| compound | space group | functional | mean distance d_avg of the 12 nearest atoms from the Pt site [angstrom] |
|---|---|---|---|
| Zr3Pt6Fe2Co | C2/m | GGA-PBEsol | 2.770 |
| PtCu2Al2 | Cm | r²SCAN | 2.673 |
| PtCuZn4 | C2/m | r²SCAN | 2.675 |
| PtAl7 | P2/m | r²SCAN | 2.770 |